Within HSE06 hybrid DFT, NbVC [P2_1/m] (remark: without LO-TO splitting) is found to have a highest Γ-point phonon frequency of 698 cm⁻¹.